## Al-on-W substitution at the tetragonal-WSi2(110)/3C-SiC(111) coincidence interface, Si-terminated on the SiC side, on the most open W position, 1 solute per 0.71 nm², 4:9 surface-cell ratio, 0.2° in-plane rotation, SiC under -1.7% and -2.5% strain
r2SCAN results
remark: not checked against measurements; an idealized interface, with no sites tried inside the SiC
segregation energy from a substitutional site in bulk WSi2 (negative if bound): -1.95 eV